Formula & Case & Method & Remark & Lowest segregation energy relative to the same kind of site in bulk NiSi (negative if bound) [eV] \\
\hline
aluminum substituted for silicon at the (011) twin boundary in MnP-structured NiSi & 1.51 solute atoms/nm² & DFT (PBEsol) & not checked against measurements; the solute's site lies off the boundary plane & 0.07 \\